gas-phase reaction GaCl(NH2)2 → Ga(NH2)2 + Cl / a collision-limit estimate on PBE0-D3(BJ) (remark: not checked against measurements) / upper-limit estimate of log10(k∞ / s⁻¹) at T = 200 °C -31.8 / upper-limit estimate of log10(k∞ / s⁻¹) at T = 300 °C -23.4 / upper-limit estimate of log10(k∞ / s⁻¹) at T = 400 °C -17.5
the gas-phase reaction AsMe2(OEt) → AsMe2 + OEt / a collision-limit estimate on ωB97M(2)//PBE0-D3(BJ) (remark: not checked against measurements) / upper-limit estimate of log10(k∞ / s⁻¹) at T = 200 °C -14.2 / upper-limit estimate of log10(k∞ / s⁻¹) at T = 300 °C -8.3 / upper-limit estimate of log10(k∞ / s⁻¹) at T = 400 °C -4.2
the gas-phase reaction InHF2 → InF2 + H / a collision-limit estimate on ωB97M(2)//PBE0-D3(BJ) (remark: not checked against measurements) / upper-limit estimate of log10(k∞ / s⁻¹) at T = 200 °C -15.2 / upper-limit estimate of log10(k∞ / s⁻¹) at T = 300 °C -9.7 / upper-limit estimate of log10(k∞ / s⁻¹) at T = 400 °C -5.8
gas-phase reaction Ca(triaz)2 → Ca(triaz) + triaz, triaz: 1,3-diisopropyltriazenido / a collision-limit estimate on ωB97M(2)//PBE0-D3(BJ) (remark: not checked against measurements) / upper-limit estimate of log10(k∞ / s⁻¹) at T = 200 °C -25.9 / upper-limit estimate of log10(k∞ / s⁻¹) at T = 300 °C -17.7 / upper-limit estimate of log10(k∞ / s⁻¹) at T = 400 °C -12.0
gas-phase reaction CoCp(CO)(SMe2) → CoCp(CO) + Me2S / a collision-limit estimate on PBE0-D3(BJ) (remark: not checked against measurements; a ground state's spin is unsure) / upper-limit estimate of log10(k∞ / s⁻¹) at T = 200 °C 12.6
gas-phase reaction GeMe3(OtBu) → GeMe3 + OtBu / a collision-limit estimate on PBE0-D3(BJ) (remark: not checked against measurements) / upper-limit estimate of log10(k∞ / s⁻¹) at T = 200 °C -21.4 / upper-limit estimate of log10(k∞ / s⁻¹) at T = 300 °C -14.2 / upper-limit estimate of log10(k∞ / s⁻¹) at T = 400 °C -9.2
gas-phase reaction Ti(CF3)(OMe)3 → Ti(OMe)3 + CF3 / a collision-limit estimate on ωB97M(2)//PBE0-D3(BJ) (remark: not checked against measurements) / upper-limit estimate of log10(k∞ / s⁻¹) at T = 200 °C -7.7 / upper-limit estimate of log10(k∞ / s⁻¹) at T = 300 °C -2.7 / upper-limit estimate of log10(k∞ / s⁻¹) at T = 400 °C 0.8
gas-phase reaction Pb(NH2)4 → Pb(NH2)3 + NH2 / a collision-limit estimate on CCSD(T)//PBE0-D3(BJ) (remark: not checked against measurements) / upper-limit estimate of log10(k∞ / s⁻¹) at T = 200 °C -4.4 / upper-limit estimate of log10(k∞ / s⁻¹) at T = 300 °C -0.4 / upper-limit estimate of log10(k∞ / s⁻¹) at T = 400 °C 2.4
gas-phase reaction BCl2Br → BClBr + Cl / a collision-limit estimate on CCSD(T)//PBE0-D3(BJ) (remark: not checked against measurements) / upper-limit estimate of log10(k∞ / s⁻¹) at T = 200 °C -36.2 / upper-limit estimate of log10(k∞ / s⁻¹) at T = 300 °C -26.9 / upper-limit estimate of log10(k∞ / s⁻¹) at T = 400 °C -20.4
gas-phase reaction Pt(CO)3(PF3) → Pt(CO)2(PF3) + CO / a collision-limit estimate on ωB97M-V//PBE0-D3(BJ) (remark: not checked against measurements; at the collision or kT/h limit) / upper-limit estimate of log10(k∞ / s⁻¹) at T = 300 °C 13.1 / upper-limit estimate of log10(k∞ / s⁻¹) at T = 400 °C 13.1
gas-phase reaction InH2(SiH3) → InH(SiH3) + H / a collision-limit estimate on CCSD(T)//PBE0-D3(BJ) (remark: not checked against measurements) / upper-limit estimate of log10(k∞ / s⁻¹) at T = 200 °C -16.6 / upper-limit estimate of log10(k∞ / s⁻¹) at T = 300 °C -10.9 / upper-limit estimate of log10(k∞ / s⁻¹) at T = 400 °C -6.9
gas-phase reaction SnH3(SMe) → SnH3 + SMe / a collision-limit estimate on PBE0-D3(BJ) (remark: not checked against measurements) / upper-limit estimate of log10(k∞ / s⁻¹) at T = 200 °C -13.1 / upper-limit estimate of log10(k∞ / s⁻¹) at T = 300 °C -7.7 / upper-limit estimate of log10(k∞ / s⁻¹) at T = 400 °C -4.0
the gas-phase reaction Ga(NH2)2(NMe2) → Ga(NH2)(NMe2) + NH2 / a collision-limit estimate on ωB97M(2)//PBE0-D3(BJ) (remark: not checked against measurements) / upper-limit estimate of log10(k∞ / s⁻¹) at T = 200 °C -23.1 / upper-limit estimate of log10(k∞ / s⁻¹) at T = 300 °C -15.9 / upper-limit estimate of log10(k∞ / s⁻¹) at T = 400 °C -10.8
the gas-phase reaction GeMeF3 → GeMeF2 + F / a collision-limit estimate on ωB97M-V//PBE0-D3(BJ) (remark: not checked against measurements) / upper-limit estimate of log10(k∞ / s⁻¹) at T = 200 °C -40.9 / upper-limit estimate of log10(k∞ / s⁻¹) at T = 300 °C -30.7 / upper-limit estimate of log10(k∞ / s⁻¹) at T = 400 °C -23.5
gas-phase reaction SiF3(hfac) → SiF3 + hfac, hfac: hexafluoroacetylacetonato / a collision-limit estimate on ωB97M(2)//PBE0-D3(BJ) (remark: not checked against measurements) / upper-limit estimate of log10(k∞ / s⁻¹) at T = 200 °C -28.8 / upper-limit estimate of log10(k∞ / s⁻¹) at T = 300 °C -20.1 / upper-limit estimate of log10(k∞ / s⁻¹) at T = 400 °C -14.0
gas-phase reaction W(NtBu)2F2 → W(NtBu)2F + F / a collision-limit estimate on ωB97M-V//PBE0-D3(BJ) (remark: not checked against measurements) / upper-limit estimate of log10(k∞ / s⁻¹) at T = 200 °C -43.4 / upper-limit estimate of log10(k∞ / s⁻¹) at T = 300 °C -32.6 / upper-limit estimate of log10(k∞ / s⁻¹) at T = 400 °C -25.0
gas-phase reaction GaEt3 → GaEt2 + Et / a collision-limit estimate on CCSD(T)//PBE0-D3(BJ) (remark: not checked against measurements) / upper-limit estimate of log10(k∞ / s⁻¹) at T = 200 °C -12.9 / upper-limit estimate of log10(k∞ / s⁻¹) at T = 300 °C -7.2 / upper-limit estimate of log10(k∞ / s⁻¹) at T = 400 °C -3.1
gas-phase reaction Ru(EtCp)(dmpd) → Ru(dmpd) + EtCp, dmpd: 2,4-dimethylpentadienyl / a collision-limit estimate on ωB97M-V//PBE0-D3(BJ) (remark: not checked against measurements; unsure, as CCSD(T) disagrees) / upper-limit estimate of log10(k∞ / s⁻¹) at T = 200 °C -36.2 / upper-limit estimate of log10(k∞ / s⁻¹) at T = 300 °C -26.0 / upper-limit estimate of log10(k∞ / s⁻¹) at T = 400 °C -18.9
gas-phase reaction Si(nPr)Cl3 → SiCl3 + nPr / a collision-limit estimate on PBE0-D3(BJ) (remark: not checked against measurements) / upper-limit estimate of log10(k∞ / s⁻¹) at T = 200 °C -20.1 / upper-limit estimate of log10(k∞ / s⁻¹) at T = 300 °C -13.1 / upper-limit estimate of log10(k∞ / s⁻¹) at T = 400 °C -8.1
gas-phase reaction In(NMe2)2 → In(NMe2) + NMe2 / a collision-limit estimate on CCSD(T)//PBE0-D3(BJ) (remark: not checked against measurements; the program warned about an electronic state; at the collision or kT/h limit) / upper-limit estimate of log10(k∞ / s⁻¹) at T = 300 °C 13.1 / upper-limit estimate of log10(k∞ / s⁻¹) at T = 400 °C 13.1
the gas-phase reaction Co(thd)3 → Co(thd)2 + thd, thd: 2,2,6,6-tetramethyl-3,5-heptanedionato / a collision-limit estimate on ωB97M(2)//PBE0-D3(BJ) (remark: not checked against measurements; the functionals disagree widely) / upper-limit estimate of log10(k∞ / s⁻¹) at T = 200 °C -9.1 / upper-limit estimate of log10(k∞ / s⁻¹) at T = 300 °C -3.4 / upper-limit estimate of log10(k∞ / s⁻¹) at T = 400 °C 0.6
gas-phase reaction CuCl(C2H4) → CuCl + C2H4 / a collision-limit estimate on r2SCAN-D4//PBE0-D3(BJ) (remark: not checked against measurements) / upper-limit estimate of log10(k∞ / s⁻¹) at T = 200 °C -4.6 / upper-limit estimate of log10(k∞ / s⁻¹) at T = 300 °C -0.8 / upper-limit estimate of log10(k∞ / s⁻¹) at T = 400 °C 1.9
gas-phase reaction B(tBu)Cl2 → BCl2 + tBu / a collision-limit estimate on PBE0-D3(BJ) (remark: not checked against measurements) / upper-limit estimate of log10(k∞ / s⁻¹) at T = 200 °C -22.1 / upper-limit estimate of log10(k∞ / s⁻¹) at T = 300 °C -14.8 / upper-limit estimate of log10(k∞ / s⁻¹) at T = 400 °C -9.7
the gas-phase reaction MoCp(CO)2(NO) → MoCp(CO)2 + NO / a collision-limit estimate on ωB97M-V//PBE0-D3(BJ) (remark: not checked against measurements; unsure, as CCSD(T) disagrees; a ground state's spin is unsure) / upper-limit estimate of log10(k∞ / s⁻¹) at T = 200 °C -14.3 / upper-limit estimate of log10(k∞ / s⁻¹) at T = 300 °C -8.5 / upper-limit estimate of log10(k∞ / s⁻¹) at T = 400 °C -4.4